At the DFT-r2SCAN level, the C interstitial in ordered Ta0.75Nb0.25Ni3 (P4/mmm, No. 123) shows a binding energy of one added C atom of -1.17 eV, a volume that one added C atom takes up of 9.2 Å³ and a change of the cell's net moment with one C atom added of 0.00 μB.
According to r2SCAN+U, V2WO8 (P-3m1) (element: Li) has a computed band gap once filled with Li of 0.43 eV.